Simulation summary

Q: What does HSE06 ΔSCF on r2SCAN+rVV10 geometries give for a C atom (in a molecule with no bond to the surface; bonded to H and 2 C; one of 4 alike) of intact adsorbed benzotriazole on α-cristobalite SiO2(101) slab with single (Q3) silanols at a coverage of 4.9 nm⁻² (surface concentration Γ = 0.61 nm⁻²) (remark: not checked against measurements)?
A: The core-level C 1s binding-energy shift (relative to C bonded to H and 2 C in gaseous benzotriazole, 1.38 and 1.41 Å from its heavy neighbours) is -0.04 eV.

Q: What does RPBE ΔSCF on r2SCAN+rVV10 geometries give for a C atom (bonded to 2 H, C and S) of intact adsorbed EtSH on Ru(0001), with a quarter layer of O in hcp hollows (2×2) (coverage 0.99 per nm²) (remark: not checked against measurements)?
A: The core-level C 1s binding-energy shift (relative to C bonded to 2 H, C and S in gaseous EtSH, after adding the adsorbate-free surface's work function) is -1.54 eV.

Task: estimate the r2SCAN ΔSCF on r2SCAN+rVV10 geometries result for a C atom (in C3H8HfN; bonded to 2 H, N and C) of the adsorbed product of the step O-H* + (O)2Hf(NEtMe)2* → (O)3Hf(NEtMe)* + HNEtMe (earlier: Hf(NEtMe)4 binds at O-H and loses NEtMe as HNEtMe, then the grafted group loses NEtMe as HNEtMe to another O-H) on hydroxylated monoclinic HfO2(-111), with 2.3 terminal OH and 2.3 bridging OH per nm² (coverage 0.76 per nm²) (remark: not checked against measurements; the product may have lower forms).
Answer: core-level C 1s binding-energy shift (relative to C bonded to 2 H, N and C in gaseous Hf(NEtMe)4) 0.02 eV, initial-state part of the C 1s shift (relative to C bonded to 2 H, N and C in gaseous Hf(NEtMe)4) 0.71 eV and final-state (screening) part of the C 1s shift (relative to C bonded to 2 H, N and C in gaseous Hf(NEtMe)4) -0.69 eV

Q: What does r2SCAN ΔSCF on r2SCAN+rVV10 geometries give for a C atom (bonded to 3 H and Si; one of 3 alike) of intact adsorbed SiMe3(OEt) on bare Mo(110) (coverage 0.89 per nm²) (remark: not checked against measurements; the hole is probably overscreened in this small cell; a charge-transfer final state, so the main line may lie higher)?
A: The core-level C 1s binding-energy shift (relative to C bonded to 3 H and Si in gaseous SiMe3(OEt), after adding the adsorbate-free surface's work function) is 0.31 eV and the final-state (screening) part of the C 1s shift (relative to C bonded to 3 H and Si in gaseous SiMe3(OEt), after adding the adsorbate-free surface's work function) is -1.34 eV.

Q: What does PBEsol ΔSCF on r2SCAN+rVV10 geometries give for a C atom (in CH3; bonded to 3 H, and to Ir of the surface; one of 2 alike) of reacted GaMe3 (split into CH3Ga (on Ir) and 2 × CH3 (on Ir)) on Ir(111) with a quarter monolayer of O adsorbed at fcc hollows in a (2×2) pattern (surface concentration Γ = 0.98 nm⁻²) (remark: not checked against measurements; other products may be lower)?
A: The core-level C 1s binding-energy shift (relative to C bonded to 3 H and Ga in gaseous GaMe3, after adding the adsorbate-free surface's work function) is -1.15 eV.

Task: estimate the r2SCAN ΔSCF on r2SCAN+rVV10 geometries result for a C atom (in C3H9OSi; bonded to 3 H and Si; one of 2 alike) of reacted SiMe3(OMe) (split into C3H9OSi (on Al and O) and CH3 (on Al)) on clean α-Al2O3(0001) slab (surface concentration Γ = 0.73 nm⁻²) (remark: not checked against measurements; other products may be lower).
Answer: core-level C 1s binding-energy shift (relative to C bonded to 3 H and Si in gaseous SiMe3(OMe)) -0.36 eV, initial-state part of the C 1s shift (relative to C bonded to 3 H and Si in gaseous SiMe3(OMe)) 0.58 eV and final-state (screening) part of the C 1s shift (relative to C bonded to 3 H and Si in gaseous SiMe3(OMe)) -0.94 eV